Computed values

According to r2SCAN+rVV10, the reaction P-O + CH3OH → P-OCH3 + H-O of one molecule with one P-O bond in borophosphosilicate glass (Si28B6P4O75, B:P:Si = 3:2:14) (at one 1.59 Å bond picked as typical, with the attacked P bonded to 4 O, and the leaving O to 1 P and 1 Si at an angle of 129° to the bond) (remark: this method missed its lab check on reaction energies; the glass is a bond-switching model) has a free energy of reaction (each gas at 1 bar, 25 °C) of 0.59 eV, a free energy of reaction (each gas at 1 bar, 400 °C) of 1.28 eV and a free energy of reaction (each gas at 1 bar, 900 °C) of 2.13 eV.